We ran HSE06 on r²SCAN geometries on an O atom (neighbours Ga at 1.94 Å (which has 6 O), Ga at 1.96 Å (5 O), Ga at 1.97 Å (5 O), Zn at 2.25 Å (4 O); 3.95 Å from the defect) at interstitial H (charge -1; as H on metal; nearest metals Ga at 1.7 Å, Zn at 1.7 Å, Ga at 3.0 Å, In at 3.3 Å and Ga at 3.4 Å) in InGaZnO4 (amorphous) (remark: such values missed their lab check; a learned potential made the glass; the structure isn't a minimum in HSE06; usually not the lowest form at this charge) and found that its quadrupole coupling C_Q of ¹⁷O is -1.53 MHz and its field-gradient asymmetry η is 0.54.